At the LDA level, a sheet of Nb2MoWSe8 (remark: doubtful: the cells may differ in a second way, such as a distortion that only some of them made, so their differences needn't come from the stated change) shows a computed bandgap of 0.0 eV.
At the RPBE level, the (010) face of AuCu3Sn4 [C2/m, #12] (10.5 Å thick layer) shows a computed bandgap of 0.0 eV.
According to PBEsol, the (001) surface of beta-FeB [Pnma] (6.0 Å film) has a D(E) averaged from about 0.2 eV below to about 0.2 eV above EF of 0.615 states/eV per atom, a spin polarisation in the vicinity of the Fermi level of -41.11 % and a maximum local spin moment of 2.099 μB.
At the PBEsol level, the (11-20) face of Hg5S3Se2 [R3m, #160] (6.4 Å thick layer) shows a ⟨dNN⟩ of 2.513 Å, a distance between the top and bottom atomic planes of the slab of 4.761 Å and a separation of the closest pair of atoms of 2.410 Å.